First-principles data

NiGa2S4 [C2/m] was studied in TPSS, where its largest single-site spin moment (m_max) equals 1.225 Bohr magnetons.
Within DFT (PBE), spinel germanium nitride (+1% uniaxial strain along [110]) is found to have a mass density of 6.279 g/cm^3, an average nearest-neighbor distance of 1.949 Å, a shortest bond length from Ge to its first coordination sphere of 1.922 Å, a d_max from Ge to its first coordination shell of 2.021 Å and a mean strain normal to the load axis of -0.194 %. Measurements on unstrained Ge3N4 (γ, spinel, Fd-3m) find a density of 6.57 g/cm³.